First-principles data

Within r2SCAN, ScCo3C(110) in Pm-3m is found to have a γ_surf of 2.5 J/m^2.

CaY3In4(0001) in R-3m was studied in r2SCAN+rVV10, where its γ_surf equals 1.0 J/m^2.

Zn2OS in I-42d was studied in HSE06 with spin-orbit coupling where it matters, averaged at 300 K, over all directions, where its avg. mh* at the HSE06 level equals 1.32 mₑ.

AlVO3 in R-3 (start: HSE06) was studied in spin-polarised G₀W₀@HSE06, where its onset of empty d states above EC in HSE06-based G0W0 equals 0.00 eV.

Within r2SCAN, Ta4BeAl in P4/mcc is found to have a net spin moment of 0.0 μB/atom.

Within r2SCAN, TiTaC2(10-14) in R-3m is found to have a WF of 3.8 eV.

Ti4GaN2 in Cmcm was studied in r2SCAN, where its volume equals 12 Å3/atom.

In experiments on Mg2SiO4 (Pnma), the band gap is 7.8 eV (forsterite). Within HSE06, forsterite (Mg2SiO4) in Pnma is found to have a calculated direct band gap of 6.70 eV.

Within r2SCAN, ThIr2Ge2(100) in P4/nmm is found to have a WF of 4.2 eV.

Within r2SCAN+rVV10, AgCuHgGeTe4(103) in I-4 is found to have a γ_surf of 0.5 J/m^2.

Within optB86b-vdW, Na2TlCl3 in Pmc21 is found to have a heat of formation of -1.7 eV per atom.

Within RPBE against the same mixture relaxed again, Fe2Co3Ge in P-3m1 (compare: mixture) is found to have a ΔE_RPBE vs. competing-phase mixture of -2 meV/atom.